The (111) surface of L12 TaRh3 in Pm-3m (13.3 Å film) was studied in r²SCAN+D3(BJ), where its N(E) within ~0.2 eV of EF equals 0.746 states/eV per atom.